Simulation summary

1. hydroxylated (101) face of α-cristobalite SiO2 with 4.9 OH nm⁻² present as single silanols, band of the O-H stretch of hydrogen-bonded OH bonded to Si (one mode per cell) at the reacting site before the step O-MoOCl3* + H → O-MoOCl2* + HCl (earlier: MoOCl4 binds at O-H and loses Cl as HCl), cell area 1.6 nm²: PBEsol mean bond length ⟨r⟩ of the stretching bonds 0.985 angstrom